Calculated properties

crystal  symmetry  system  theory  remark  result
ScI₃ on Al/Sc-terminated Al₃Sc(111) with 10.3 preadsorbed Sc atoms per nm²  -  1.16 nm² of surface per periodic cell  rev-vdW-DF2  an adsorbed state may be short-lived; it may split as it lands  shortest bond from adsorbate Sc to surface Sc 2.89 Å; shortest bond from adsorbate I to surface Sc 2.85 Å; Sc-I bond length within the adsorbate 2.87 Å
pristine surface of amorphous Al₂O₃  -  surface Al atom (bonded to 3 O, and to C of the adsorbate; 0.1 Å below the adsorbate-free surface's top heavy atom) beside reacted InMe3 (split into C2H6In (on O) and CH3 (on Al)), θ = 0.90 nm⁻²  r2SCAN ΔSCF on r2SCAN+rVV10 geometries  its lab check passed, but had no case like this; one small patch, and a learned potential made the glass; other products may be lower  core-level Al 2p3/2 binding-energy shift (relative to the substrate's own line) -0.94 eV; initial-state part of the Al 2p3/2 shift (relative to the substrate's own line) -1.03 eV; final-state (screening) part of the Al 2p3/2 shift (relative to the substrate's own line) 0.09 eV
beta-Ga₂O₃  No. 12  N_{O}-Zn_{Ga} complex, charge +3, spin 1/2, on the Ga site with 4 O at a mean 1.84 Å and the O site with 3 Ga at a mean 1.91 Å, about Cs symmetry, nucleus: Ga with 6 O at 1.86 to 2.25 Å, 2.62 Å from the atom with the most spin  PBEsol on HSE06 geometries  -  net spin on the atom (in its Voronoi cell) 0.009 electrons
single Mn adatom on α-cristobalite SiO2(101) with 2.4 OSiMe3 and 2.4 OH per nm²  -  not reacted with the substrate  r2SCAN+rVV10  this method missed its lab check; an atom lies within the surface  binding energy against the free atom (positive if bound) 0.34 eV
rearranged NH₂- and NH-terminated amorphous Si₃N₄ surface at an adsorbed HF coverage of 3.4 nm⁻²  -  simulation cell with a 1.16 nm² cross-section parallel to the surface  rev-vdW-DF2//r2SCAN+rVV10  a rebuilt layer, which a real surface needn't reach; one patch of a glass that a learned potential made; the starting surface has a lower form  shift of the vacuum level from the unmodified surface (against the potential deep in the slab) -0.16 eV
alpha-GaN  -  Al_{Ga}-Li_{Ga} complex, charge 0, spin 1, about C1 symmetry, nucleus: Ga with 4 N at 1.93 to 1.95 Å, 1.95 Å from the atom with the most spin, the higher in isotropic coupling's size of 2 such  PBEsol on HSE06 geometries  -  quadrupole coupling eQVzz/h of ⁶⁹Ga 9.63 MHz; net spin on the atom (in its Voronoi cell) -0.001 electrons
reaction SiH2SiH2* → 2 SiH2* on Ni-terminated δ-Ni2Si(100) (axes b < a < c) precovered with 13.4 Si per nm²  -  1.05 nm² of surface per periodic cell  harmonic transition-state theory on r2SCAN+rVV10//rev-vdW-DF2  the same calculation in rev-vdW-DF2 missed its lab check on clean surfaces' barriers; the barrier may be too high, as the path starts above the reactants' lowest state; the saddle has no imaginary mode on a rigid slab  log10 of the backward rate constant in s⁻¹ (300 °C, per site at unit coverages) 2.5
BaSnO₃  No. 221  cubic perovskite, ideal tensile test along [100], cell free to relax under zero stress in the other components  r2SCAN  -  distance between the Sn-O neighbours that the load stretches most (at 0% tensile strain) 2.067 Å; distance between the Sn-O neighbours that the load stretches most (at 1% tensile strain) 2.087 Å; distance between the Sn-O neighbours that the load stretches most (at 2.5% tensile strain) 2.118 Å; distance between the Sn-O neighbours that the load stretches most (at 5% tensile strain) 2.170 Å
hafnon (HfSiO₄)  -  La_{Hf}-V_{O} complex, charge -2, spin 1/2, about Cs symmetry, nucleus: O with 1 Si at 1.72 Å and 2 Hf at 2.07 to 2.19 Å, 4.34 Å from the atom with the most spin, mean of 2 alike  PBEsol on HSE06 geometries  -  isotropic ¹⁷O hyperfine coupling a -21.7 MHz; axial ¹⁷O hyperfine coupling b (A∥ = a + 2b) -2.04 MHz; quadrupole coupling eQVzz/h of ¹⁷O 2.22 MHz; net spin on the atom (in its Voronoi cell) 0.018 electrons
bare Ru(0001)  -  C atom (bonded to 2 H, N and C) of intact adsorbed HNEtMe, coverage 0.99 per nm²  r2SCAN ΔSCF on r2SCAN+rVV10 geometries  not checked against measurements  core-level C 1s binding-energy shift (relative to C bonded to 2 H, N and C in gaseous HNEtMe, after adding the adsorbate-free surface's work function) -0.51 eV; initial-state part of the C 1s shift (relative to C bonded to 2 H, N and C in gaseous HNEtMe, after adding the adsorbate-free surface's work function) 1.93 eV; final-state (screening) part of the C 1s shift (relative to C bonded to 2 H, N and C in gaseous HNEtMe, after adding the adsorbate-free surface's work function) -2.44 eV
clean GaAs(110)  -  reaction PH3(g) → PH2* + H* (dissociative adsorption; PH2 goes to the Ga atom and H to the Bi atom) at two bonded surface atoms (bare Ga and bare Bi), 1.35 nm² cell  rev-vdW-DF2//r2SCAN+rVV10  not checked against measurements  adsorption energy before reaction (negative if bound) -0.63 eV; reaction energy (from the separated reactants to the product) 0.19 eV
aqueous cleavage of the Hf-O bond of Hf(OH)3-OZr(OH)3 (a cluster model of doped or mixed HfO2) by F⁻  -  pathway with the entering group first bound to the metal, at 1 M etchant with 3 more explicit waters  ωB97M-V/SMD//B3LYP-D4  this method missed its lab check; the metal has fewer neighbors than in many solids, so may react far more easily than its film; the metal may hold too few waters; ωB97M-V's barriers on metals are below measured ones; forms with a further bridge, which can be much lower, were left out  log10 of the Eyring rate per bond in s⁻¹ (25 °C, 1 mol/L of etchant) 2.9